{"formula": "Mg12HfV4O18", "sg": "P2/m", "case": "temperature: 300", "xc": "r2SCAN+U", "share of the heat-carrying phonons' scattering that is by four-phonon collisions at 300 K by the Boltzmann equation in r2SCAN+U [%]": 7.7, "free path beyond which half of the heat is carried at 300 K by the Boltzmann equation in r2SCAN+U [nm]": 19.3}
{"formula": "LiNiCr(PO₄)₂", "sg": "Pmma", "case": "temperature: 300", "xc": "r2SCAN+U", "share of the heat-carrying phonons' scattering that is by four-phonon collisions at 300 K by the Boltzmann equation in r2SCAN+U [%]": 18.6, "free path beyond which half of the heat is carried at 300 K by the Boltzmann equation in r2SCAN+U [nm]": 37.0}
{"formula": "MgNiO₂", "sg": "R3̄m", "case": "temperature: 300, grain: 20", "xc": "r2SCAN+U", "share of the heat-carrying phonons' scattering that is by four-phonon collisions at 300 K by the Boltzmann equation in r2SCAN+U [%]": 5.9, "free path beyond which half of the heat is carried at 300 K by the Boltzmann equation in r2SCAN+U [nm]": 47.2}
{"formula": "Rb6MnInO6", "sg": "P21", "case": "temperature: 300", "xc": "r2SCAN+U", "share of the heat-carrying phonons' scattering that is by four-phonon collisions at 300 K by the Boltzmann equation in r2SCAN+U [%]": 14.9, "free path beyond which half of the heat is carried at 300 K by the Boltzmann equation in r2SCAN+U [nm]": 10.8}
{"formula": "CuGa₂O₄", "sg": "I4₁/amd", "case": "temperature: 300", "xc": "r2SCAN+U", "share of the heat-carrying phonons' scattering that is by four-phonon collisions at 300 K by the Boltzmann equation in r2SCAN+U [%]": 19.1, "free path beyond which half of the heat is carried at 300 K by the Boltzmann equation in r2SCAN+U [nm]": 6.6, "rise in the lattice thermal conductivity in r2SCAN+U at 300 K with one isotope of each element [%]": 0.3}
{"formula": "MnTiO₄", "sg": "Cmmm", "case": "temperature: 300", "xc": "r2SCAN+U", "share of the heat-carrying phonons' scattering that is by four-phonon collisions at 300 K by the Boltzmann equation in r2SCAN+U [%]": 6.4, "free path beyond which half of the heat is carried at 300 K by the Boltzmann equation in r2SCAN+U [nm]": 37.8}
{"formula": "Sm₇Mo₇O₃₀", "sg": "R3̄", "case": "temperature: 300", "xc": "r2SCAN+U", "share of the heat-carrying phonons' scattering that is by four-phonon collisions at 300 K by the Boltzmann equation in r2SCAN+U [%]": 9.2, "free path beyond which half of the heat is carried at 300 K by the Boltzmann equation in r2SCAN+U [nm]": 18.6}
{"formula": "BaCu₂Ge₂O₇", "sg": "Pnma", "case": "temperature: 300", "xc": "r2SCAN+U", "share of the heat-carrying phonons' scattering that is by four-phonon collisions at 300 K by the Boltzmann equation in r2SCAN+U [%]": 9.2, "free path beyond which half of the heat is carried at 300 K by the Boltzmann equation in r2SCAN+U [nm]": 27.2}
{"formula": "ZnNiGe₂O₆", "sg": "R3", "case": "temperature: 300", "xc": "r2SCAN+U", "share of the heat-carrying phonons' scattering that is by four-phonon collisions at 300 K by the Boltzmann equation in r2SCAN+U [%]": 6.7, "free path beyond which half of the heat is carried at 300 K by the Boltzmann equation in r2SCAN+U [nm]": 75.5, "rise in the lattice thermal conductivity in r2SCAN+U at 300 K with one isotope of each element [%]": 2.0}
{"formula": "CuPtO₂", "sg": "Pmna", "case": "temperature: 300", "xc": "r2SCAN+U", "share of the heat-carrying phonons' scattering that is by four-phonon collisions at 300 K by the Boltzmann equation in r2SCAN+U [%]": 14.0, "free path beyond which half of the heat is carried at 300 K by the Boltzmann equation in r2SCAN+U [nm]": 198.0, "rise in the lattice thermal conductivity in r2SCAN+U at 300 K with one isotope of each element [%]": 2.3}
{"formula": "VSiO₃", "sg": "R3̄", "case": "temperature: 300", "xc": "r2SCAN+U", "share of the heat-carrying phonons' scattering that is by four-phonon collisions at 300 K by the Boltzmann equation in r2SCAN+U [%]": 1.6, "free path beyond which half of the heat is carried at 300 K by the Boltzmann equation in r2SCAN+U [nm]": 77.9}
{"formula": "K₂Cu₂(SeO₃)₃", "sg": "C2/m", "case": "temperature: 300", "xc": "r2SCAN+U", "share of the heat-carrying phonons' scattering that is by four-phonon collisions at 300 K by the Boltzmann equation in r2SCAN+U [%]": 26.0, "free path beyond which half of the heat is carried at 300 K by the Boltzmann equation in r2SCAN+U [nm]": 4.3}